{"formula": "tetragonal TiPd", "sg": "P4/mmm", "xc": "r2SCAN meta-GGA", "logarithmic derivative of the magnetic moment with respect to volume": 1.05, "inverse volume compressibility [GPa]": 164}
{"formula": "NiPd4Pt3", "sg": "I4/mmm", "xc": "r2SCAN meta-GGA", "logarithmic derivative of the magnetic moment with respect to volume": 1.59, "inverse volume compressibility [GPa]": 211}
{"formula": "Ti3V3Ir2", "sg": "R32", "xc": "r2SCAN meta-GGA", "logarithmic derivative of the magnetic moment with respect to volume": 6.59, "inverse volume compressibility [GPa]": 196}
{"formula": "orthorhombic Ti6SnSb", "sg": "Amm2", "xc": "r2SCAN meta-GGA", "logarithmic derivative of the magnetic moment with respect to volume": 3.61, "inverse volume compressibility [GPa]": 117}
{"formula": "orthorhombic GdPd2Ge", "sg": "Pnma", "xc": "r2SCAN meta-GGA", "logarithmic derivative of the magnetic moment with respect to volume": 0.01, "inverse volume compressibility [GPa]": 122}
{"formula": "double perovskite Ca2CrReO6", "xc": "r2SCAN+U", "logarithmic derivative of the magnetic moment with respect to volume": 0.39, "inverse volume compressibility [GPa]": 188}
{"formula": "tetragonal CoRh3Ga2", "sg": "P4/mmm", "xc": "r2SCAN meta-GGA", "logarithmic derivative of the magnetic moment with respect to volume": 0.13, "inverse volume compressibility [GPa]": 212}
{"formula": "NbWSe4", "sg": "P-6m2", "xc": "r2SCAN+rVV10", "logarithmic derivative of the magnetic moment with respect to volume": 0.85, "inverse volume compressibility [GPa]": 38.8}
{"formula": "HfNi4Pd", "sg": "F-43m", "xc": "r2SCAN meta-GGA", "logarithmic derivative of the magnetic moment with respect to volume": 2.50, "inverse volume compressibility [GPa]": 208}
{"formula": "tetragonal V2FeRh", "sg": "P4/mmm", "xc": "r2SCAN meta-GGA", "logarithmic derivative of the magnetic moment with respect to volume": 2.47, "inverse volume compressibility [GPa]": 167}
{"formula": "rhombohedral Nb2CrFe3", "sg": "R-3m", "xc": "r2SCAN meta-GGA", "logarithmic derivative of the magnetic moment with respect to volume": 3.12, "inverse volume compressibility [GPa]": 167}
{"formula": "orthorhombic CeGa", "sg": "Cmcm", "xc": "r2SCAN meta-GGA", "logarithmic derivative of the magnetic moment with respect to volume": 0.57, "inverse volume compressibility [GPa]": 46.4}
{"formula": "tetragonal Hf5Bi4", "sg": "I4/m", "xc": "r2SCAN+rVV10", "logarithmic derivative of the magnetic moment with respect to volume": 1.80, "inverse volume compressibility [GPa]": 63.6}
{"formula": "monoclinic Mn2Zn5", "sg": "C2/c", "xc": "r2SCAN meta-GGA", "logarithmic derivative of the magnetic moment with respect to volume": 0.58, "inverse volume compressibility [GPa]": 90.5}
{"formula": "La2Mn3ZnGe4", "sg": "P-4m2", "xc": "r2SCAN meta-GGA", "logarithmic derivative of the magnetic moment with respect to volume": 0.52, "inverse volume compressibility [GPa]": 79.3}
{"formula": "FePd6Cu2", "sg": "Fmmm", "xc": "r2SCAN meta-GGA", "logarithmic derivative of the magnetic moment with respect to volume": 0.11, "inverse volume compressibility [GPa]": 177}
{"formula": "ScTiAu4", "sg": "P4/mmm", "xc": "r2SCAN meta-GGA", "logarithmic derivative of the magnetic moment with respect to volume": 2.51, "inverse volume compressibility [GPa]": 146}
{"formula": "Co5NiGa6", "sg": "Cmmm", "xc": "r2SCAN meta-GGA", "logarithmic derivative of the magnetic moment with respect to volume": 1.83, "inverse volume compressibility [GPa]": 179}
{"formula": "tetragonal Nb5Cr4Fe", "sg": "P4/mmm", "xc": "r2SCAN meta-GGA", "logarithmic derivative of the magnetic moment with respect to volume": 3.63, "inverse volume compressibility [GPa]": 183}
{"formula": "rhombohedral La4Co3", "sg": "R-3m", "xc": "r2SCAN meta-GGA", "logarithmic derivative of the magnetic moment with respect to volume": 1.58, "inverse volume compressibility [GPa]": 43.6}
{"formula": "cubic HfCo4Rh", "sg": "F-43m", "xc": "r2SCAN meta-GGA", "logarithmic derivative of the magnetic moment with respect to volume": 0.69, "inverse volume compressibility [GPa]": 206}
{"formula": "tetragonal Rh8Al", "sg": "I4/mmm", "xc": "r2SCAN meta-GGA", "logarithmic derivative of the magnetic moment with respect to volume": 4.34, "inverse volume compressibility [GPa]": 258}
{"formula": "BaCu3Mn4O12", "sg": "Im-3", "xc": "r2SCAN+U", "logarithmic derivative of the magnetic moment with respect to volume": 0.72, "inverse volume compressibility [GPa]": 190}
{"formula": "orthorhombic Zr2Co2Cu", "sg": "Immm", "xc": "r2SCAN meta-GGA", "logarithmic derivative of the magnetic moment with respect to volume": 3.34, "inverse volume compressibility [GPa]": 145}
{"formula": "trigonal CaBiIrO6", "sg": "P-31c", "xc": "r2SCAN meta-GGA", "logarithmic derivative of the magnetic moment with respect to volume": -0.38, "inverse volume compressibility [GPa]": 89.7}
{"formula": "monoclinic VP5O15", "sg": "P21/m", "xc": "r2SCAN+rVV10", "logarithmic derivative of the magnetic moment with respect to volume": 3.14, "inverse volume compressibility [GPa]": 24.9}
{"formula": "CePtCd", "sg": "P-62m", "xc": "r2SCAN meta-GGA", "logarithmic derivative of the magnetic moment with respect to volume": 0.92, "inverse volume compressibility [GPa]": 85.9}
{"formula": "cubic V6MnNi", "sg": "Pm-3", "xc": "r2SCAN meta-GGA", "logarithmic derivative of the magnetic moment with respect to volume": 4.89, "inverse volume compressibility [GPa]": 181}
{"formula": "tetragonal Ni7SnAs2", "sg": "I4/mmm", "xc": "r2SCAN meta-GGA", "logarithmic derivative of the magnetic moment with respect to volume": 4.24, "inverse volume compressibility [GPa]": 173}
{"formula": "tetragonal ZrCoAs2", "sg": "P4/nmm", "xc": "r2SCAN meta-GGA", "logarithmic derivative of the magnetic moment with respect to volume": 0.84, "inverse volume compressibility [GPa]": 137}
{"formula": "tetragonal TiCo2Al3", "sg": "P4/mmm", "xc": "r2SCAN meta-GGA", "logarithmic derivative of the magnetic moment with respect to volume": 4.25, "inverse volume compressibility [GPa]": 146}
{"formula": "hexagonal Ni6ZnSb", "sg": "P-6m2", "xc": "r2SCAN meta-GGA", "logarithmic derivative of the magnetic moment with respect to volume": 4.52, "inverse volume compressibility [GPa]": 186}